DFT results

Task: estimate the DFT (LDA) result for the neutral point defect Y<sub>Ga</sub> (site 3 of 3) in ordered YGa<sub>0.75</sub>Al<sub>0.25</sub> (Pmm2, No. 25) (pure-element reservoirs, 32-atom supercell) (remark: doubtful: it includes the strain energy of another functional's geometry).
Answer: formation energy 2.14 eV